Computed values

formula & symmetry & case & method & remark & result \\
\hline
4H-SiC & P6$_3$mc, no. 186 & As replacing Si neighboring a H interstitial defect (As$_{Si}$–H$_{i}$), quasi-cubic (k) Si site, total magnetic moment 0 μB for q = +2 and 1 μB for q = +1, metastable configuration for q = +2 & DFT-HSE06 & one charge is never the lowest (negative U); the pair isn't bound at some charges & mass-weighted displacement ΔQ between the charge states (+2/+1) 2.66 amu^½ Å; largest displacement of an atom between the charge states (+2/+1) 1.92 Å \\
bulk BAs (F-43m) in which 1.56% of the arsenic sites are occupied by carbon (impurity density 5.7×10²⁰ cm⁻³) & - & periodically repeated neutral dopants, lattice constants fixed at the undoped r2SCAN values, no SOC & LAK on r²SCAN geometries & the same calculation in HSE06 missed its lab check & theoretical change in the band gap on doping (between the host-like band edges) -0.011 eV \\